Calculated properties

Task: estimate the r2SCAN ΔSCF on r2SCAN+rVV10 geometries result for a surface Hf atom (bonded to H and 6 O; 0.9 Å below the adsorbate-free surface's top heavy atom) beside intact adsorbed SiH(NMe2)3 on bare m-HfO2(-111) surface (adsorbed at a surface density of 0.76 × 10¹⁴ per cm²) (remark: its lab check passed, but had no case like this; less sure for a transition metal in a compound).
Answer: EB(Hf 4f7/2) − EB(substrate Hf 4f7/2) -0.33 eV, Hf 4f7/2 BE shift from the substrate line (initial-state part only) -0.38 eV and relaxation contribution to the Hf 4f7/2 chemical shift with respect to the substrate peak 0.05 eV